Computed values

PBEsol predicts that N_O in cubic O3SrTi in Pm-3m, no. 221 (1 in 24) has a substitution energy E_sub of 5.3 eV.
SevenNet-0 (machine-learned potential) gives Ga_Si (site 1 of 5) in monoclinic GeSi9 in Cm, no. 8 (1 in 27) a substitution energy E_sub of 0.1 eV.
rev-vdW-DF2 predicts that Mg_Sc in trigonal Ge2Sc2Te5 in P-3m1, no. 164 (1 in 8) has a substitution energy E_sub of 1.7 eV.
r2SCAN+SOC gives Mo substituting for Nb (site 2 of 3) in TaNb3C3 in R3m (under +1.5% of biaxial strain in the (0001) plane (on the ordered crystal's own axes), 1 in 12) (remark: doubtful: it includes the strain energy of another functional's geometry) a substitution energy E_sub of 0.6 eV.